Computed values

Crystal; Symmetry; Method; Result
YScH2Br4; #187; r²SCAN+rVV10 shifted to the HSE06 gap; "long-wavelength refractive index 2.16; ion-clamped dielectric constant 4.68; index of refraction at 589 nm 2.25; optical anisotropy Δn in the long-wavelength limit 0.105; double refraction for 589 nm light 0.139; Abbe's number 18"
Ca3Ni3PdO8; #166; r²SCAN+U shifted to the HSE06 gap; "long-wavelength refractive index 2.12; ion-clamped dielectric constant 4.49; index of refraction at 589 nm 2.20; optical anisotropy Δn in the long-wavelength limit 0.085; double refraction for 589 nm light 0.104; Abbe's number 18"
Hg4NiF10; #12; r²SCAN+U shifted to the HSE06 gap; "long-wavelength refractive index 1.77; ion-clamped dielectric constant 3.12; index of refraction at 589 nm 1.81; optical anisotropy Δn in the long-wavelength limit 0.047; double refraction for 589 nm light 0.046; photon energy hν at the 1 per micron onset of direct absorption 3.23 eV"
CsTl2ZnBr5; #140; r²SCAN shifted to the HSE06 gap + spin-orbit coupling; "long-wavelength refractive index 2.04; ion-clamped dielectric constant 4.18; index of refraction at 589 nm 2.13; optical anisotropy Δn in the long-wavelength limit 0.038; double refraction for 589 nm light 0.054; Abbe's number 17"
Nd(ClO4)3; #176; r²SCAN shifted to the HSE06 gap; "long-wavelength refractive index 1.65; ion-clamped dielectric constant 2.72; index of refraction at 589 nm 1.66; optical anisotropy Δn in the long-wavelength limit 0.004; double refraction for 589 nm light 0.003; Abbe's number 64"
WH2Br6; #15; r²SCAN+U+rVV10 shifted to the HSE06 gap; "long-wavelength refractive index 2.08; ion-clamped dielectric constant 4.31; index of refraction at 589 nm 2.28; optical anisotropy Δn in the long-wavelength limit 0.201; double refraction for 589 nm light 0.375; photon energy hν at the 1 per micron onset of direct absorption 1.91 eV"
Cd(CH4N2S)2(SCN)2; #2; r²SCAN+rVV10 shifted to the HSE06 gap; "long-wavelength refractive index 1.90; ion-clamped dielectric constant 3.62; index of refraction at 589 nm 1.96; optical anisotropy Δn in the long-wavelength limit 0.467; double refraction for 589 nm light 0.516; Abbe's number 24"
Cs3Pb2I2Br5; #139; r²SCAN shifted to the HSE06 gap + spin-orbit coupling; "long-wavelength refractive index 2.09; ion-clamped dielectric constant 4.38; index of refraction at 589 nm 2.26; optical anisotropy Δn in the long-wavelength limit 0.017; double refraction for 589 nm light 0.058; photon energy hν at the 1 per micron onset of direct absorption 1.56 eV"
Fe2V2O7; C2/m; r²SCAN+U shifted to the HSE06 gap; "long-wavelength refractive index 2.39; ion-clamped dielectric constant 5.70; index of refraction at 589 nm 2.44; optical anisotropy Δn in the long-wavelength limit 0.153; double refraction for 589 nm light 0.212; photon energy hν at the 1 per micron onset of direct absorption 1.49 eV"
KLiZrS3; #11; r²SCAN shifted to the HSE06 gap; "long-wavelength refractive index 2.31; ion-clamped dielectric constant 5.31; index of refraction at 589 nm 2.50; optical anisotropy Δn in the long-wavelength limit 0.228; double refraction for 589 nm light 0.353; photon energy hν at the 1 per micron onset of direct absorption 2.58 eV"
Li2FeF4; #14; r²SCAN+U shifted to the HSE06 gap; "long-wavelength refractive index 1.45; ion-clamped dielectric constant 2.11; index of refraction at 589 nm 1.46; optical anisotropy Δn in the long-wavelength limit 0.006; double refraction for 589 nm light 0.007; Abbe's number 75"
Li2CrCl4; #12; r²SCAN+U shifted to the HSE06 gap; "long-wavelength refractive index 1.72; ion-clamped dielectric constant 2.98; index of refraction at 589 nm 1.75; optical anisotropy Δn in the long-wavelength limit 0.050; double refraction for 589 nm light 0.053; Abbe's number 40"
GaSiTe3; P-31m; r²SCAN+rVV10 shifted to the HSE06 gap; "long-wavelength refractive index 3.61; ion-clamped dielectric constant 13.1; index of refraction at 589 nm 3.85; optical anisotropy Δn in the long-wavelength limit 0.539; double refraction for 589 nm light 0.818; photon energy hν at the 1 per micron onset of direct absorption 1.16 eV"
C10H8Cu3I3N2S; #2; r²SCAN+rVV10 shifted to the HSE06 gap; "long-wavelength refractive index 2.14; ion-clamped dielectric constant 4.59; index of refraction at 589 nm 2.44; optical anisotropy Δn in the long-wavelength limit 0.332; double refraction for 589 nm light 0.671; photon energy hν at the 1 per micron onset of direct absorption 2.17 eV"
BiZr3F15; #2; r²SCAN shifted to the HSE06 gap + spin-orbit coupling; "long-wavelength refractive index 1.62; ion-clamped dielectric constant 2.64; index of refraction at 589 nm 1.64; optical anisotropy Δn in the long-wavelength limit 0.022; double refraction for 589 nm light 0.023; Abbe's number 53"
ZnSbI; #63; r²SCAN+rVV10 shifted to the HSE06 gap; "long-wavelength refractive index 2.67; ion-clamped dielectric constant 7.10; index of refraction at 589 nm 3.02; optical anisotropy Δn in the long-wavelength limit 0.105; double refraction for 589 nm light 0.227; photon energy hν at the 1 per micron onset of direct absorption 2.20 eV"
LaYMo2O8; I-4; r²SCAN+U shifted to the HSE06 gap; "long-wavelength refractive index 2.21; ion-clamped dielectric constant 4.87; index of refraction at 589 nm 2.29; optical anisotropy Δn in the long-wavelength limit 0.060; double refraction for 589 nm light 0.126; photon energy hν at the 1 per micron onset of direct absorption 1.81 eV"
Zr3Ni3Bi4; #220; r²SCAN shifted to the HSE06 gap; "long-wavelength refractive index 5.71; ion-clamped dielectric constant 32.6; index of refraction at 589 nm 4.63; photon energy hν at the 1 per micron onset of direct absorption 0.89 eV; calculated absorption onset relative to the band gap 0.27 eV; photon energy hν at the 10 per micron onset of direct absorption 1.06 eV"
BaLu2PdO5; #127; r²SCAN shifted to the HSE06 gap; "long-wavelength refractive index 2.18; ion-clamped dielectric constant 4.75; index of refraction at 589 nm 2.24; optical anisotropy Δn in the long-wavelength limit 0.102; double refraction for 589 nm light 0.124; Abbe's number 28"
SrYAgSe3; #11; r²SCAN+rVV10 shifted to the HSE06 gap; "long-wavelength refractive index 2.53; ion-clamped dielectric constant 6.41; index of refraction at 589 nm 2.77; optical anisotropy Δn in the long-wavelength limit 0.021; double refraction for 589 nm light 0.101; photon energy hν at the 1 per micron onset of direct absorption 2.32 eV"
C14H15NO2S; #2; r²SCAN+rVV10 shifted to the HSE06 gap; "long-wavelength refractive index 1.78; ion-clamped dielectric constant 3.15; index of refraction at 589 nm 1.82; optical anisotropy Δn in the long-wavelength limit 0.190; double refraction for 589 nm light 0.206; Abbe's number 22"
SrNiTi(PO4)3; #146; r²SCAN+U shifted to the HSE06 gap; "long-wavelength refractive index 2.62; ion-clamped dielectric constant 6.85; index of refraction at 589 nm 1.02; optical anisotropy Δn in the long-wavelength limit 0.119; double refraction for 589 nm light 0.028; photon energy hν at the 1 per micron onset of direct absorption 1.10 eV"
C8H8I2; P21/c; r²SCAN+rVV10 shifted to the HSE06 gap; "long-wavelength refractive index 1.99; ion-clamped dielectric constant 3.94; index of refraction at 589 nm 2.09; optical anisotropy Δn in the long-wavelength limit 0.433; double refraction for 589 nm light 0.570; Abbe's number 12"
K2PtO3; P63/mcm; r²SCAN shifted to the HSE06 gap; "long-wavelength refractive index 2.05; ion-clamped dielectric constant 4.20; index of refraction at 589 nm 2.11; optical anisotropy Δn in the long-wavelength limit 0.319; double refraction for 589 nm light 0.355; Abbe's number 24"
Tb2CuB8O16; #14; r²SCAN shifted to the HSE06 gap; "long-wavelength refractive index 1.66; ion-clamped dielectric constant 2.76; index of refraction at 589 nm 1.67; optical anisotropy Δn in the long-wavelength limit 0.074; double refraction for 589 nm light 0.079; Abbe's number 81"
C2H4Li2N2O6S; #14; r²SCAN+rVV10 shifted to the HSE06 gap; "long-wavelength refractive index 1.66; ion-clamped dielectric constant 2.77; index of refraction at 589 nm 1.69; optical anisotropy Δn in the long-wavelength limit 0.138; double refraction for 589 nm light 0.157; Abbe's number 40"
Ca5In2Sb6; #55; r²SCAN+rVV10 shifted to the HSE06 gap; "long-wavelength refractive index 3.54; ion-clamped dielectric constant 12.6; index of refraction at 589 nm 4.22; optical anisotropy Δn in the long-wavelength limit 0.390; double refraction for 589 nm light 0.216; photon energy hν at the 1 per micron onset of direct absorption 1.05 eV"
LiCrPO4; P21/m; r²SCAN+U shifted to the HSE06 gap; "long-wavelength refractive index 1.71; ion-clamped dielectric constant 2.92; index of refraction at 589 nm 1.73; optical anisotropy Δn in the long-wavelength limit 0.025; double refraction for 589 nm light 0.029; Abbe's number 52"
TlTaOCl4; C2; r²SCAN+rVV10 shifted to the HSE06 gap; "long-wavelength refractive index 2.11; ion-clamped dielectric constant 4.46; index of refraction at 589 nm 2.20; optical anisotropy Δn in the long-wavelength limit 0.107; double refraction for 589 nm light 0.143; Abbe's number 15"
Pu2SeS2; Immm; r²SCAN+rVV10 shifted to the HSE06 gap; "long-wavelength refractive index 2.48; ion-clamped dielectric constant 6.16; index of refraction at 589 nm 2.92; optical anisotropy Δn in the long-wavelength limit 0.157; double refraction for 589 nm light 0.321; photon energy hν at the 1 per micron onset of direct absorption 1.99 eV"
Cu9O2(PO4)4(OH)2; P-1; r²SCAN shifted to the HSE06 gap; "long-wavelength refractive index 1.87; ion-clamped dielectric constant 3.51; index of refraction at 589 nm 1.93; optical anisotropy Δn in the long-wavelength limit 0.132; double refraction for 589 nm light 0.160; Abbe's number 19"
Na3ZnB5O10; P21/c; r²SCAN shifted to the HSE06 gap; "long-wavelength refractive index 1.54; ion-clamped dielectric constant 2.38; index of refraction at 589 nm 1.55; optical anisotropy Δn in the long-wavelength limit 0.028; double refraction for 589 nm light 0.029; Abbe's number 71"